At the DFT-LDA level, Y2Pt6Al [C2/m] shows a DOS near EF (about ±0.2 eV) of 0.437 states/eV per atom.

At the evGW@r2SCAN level, CsCdCl2Br [P4/mmm] shows a computed bandgap of 4.01 eV.

At the DFT (r2SCAN) level, TiTa2Mo [Pm-3m] shows a DOS near EF (about ±0.4 eV) of 1.301 states/eV per atom and a configurational energy (Fm-3m ordering taken as zero) of -7.062 meV atom⁻¹.

At the MACE-MPA-0 (machine-learned potential) level, RbK7O4 [Imm2] shows a lowest optical phonon frequency at Γ (imaginary shown as negative) of 14.00 cm^-1.

According to DFT (PBEsol), RbLi2CrO4 [I-42m] (opposite spins on successive (001) layers) has a V/N of 13.0 Å³/atom.

According to EAM (force field), PdAu4Ag3 [I4/mmm] (+1.2% (001) biaxial strain) has a total energy per atom referenced to zero strain of 1.507 meV atom⁻¹ and a ⟨σ∥⟩ (tension positive) of 1.171 GPa.

At the BEEF-vdW level, Ba3CaSn2O9 [P-3m1] (remark: doubtful: it includes the strain energy of another functional's geometry) shows a ΔHf of -2.24 eV per atom.

At the hybrid DFT (HSE06) level, BeZnSeTe [Ima2] shows a conduction-band effective mass of 0.23 m_e.

At the DFT (PBEsol) level, K3TeF [Pm-3m] shows a stiffness matrix element C44 of 13.76 GPa, a Poisson's ratio νH in the Hill approximation of 0.227, a vL (polycrystal) of 3.736 km s⁻¹, an isotropic aggregate VS of 2.220 km s⁻¹ and a Debye temperature (elastic) of 239.7 K.

According to rVV10, Cu3Au-type Pt3Ge has a V/N of 16.2 Å³/atom.

According to DFT (PBEsol), CrPt4Ni3 [I4/mmm] has an a-axis lattice constant of 3.787 Å, a unit cell dimension c of 14.47 Å, a density of 16.14 g/cc, an average distance from each atom to its closest neighbor of 2.608 Å, a d_min(Ni–first shell) of 2.607 Å and a distance from nickel to the furthest atom in its first coordination sphere of 2.678 Å.

According to DFT (r2SCAN), Ta7Co6 [R-3m] (-1% (0001) biaxial strain) has a DOS near EF (about ±0.4 eV) of 0.982 states/eV per atom, a total energy per atom referenced to zero strain of 4.179 meV atom⁻¹ and a ⟨σ∥⟩ (tension positive) of -4.694 GPa.

According to DFT (PBEsol), SiC [P3m1] (-2% (11-20) biaxial strain) has a harmonic average of the effective mass of holes over crystal directions of 0.568 m_e, a total energy per atom referenced to zero strain of 14.65 meV atom⁻¹ and a ⟨σ∥⟩ (tension positive) of -11.62 GPa. Measurements on unstrained SiC (α, hexagonal, P63mc) find a hole mass of 1 m_e.

According to LC-ωPBE, GdMgAsO [P4/nmm] has a computed bandgap of 5.98 eV.

According to MN12-SX, ScPt7 [Fm-3m] has a computed bandgap of 0.00 eV.

According to MVS, cubic KNbO3 (pressurized to 16 GPa) (remark: doubtful) has a harmonic average of the effective mass of holes over crystal directions of 1.360 m_e.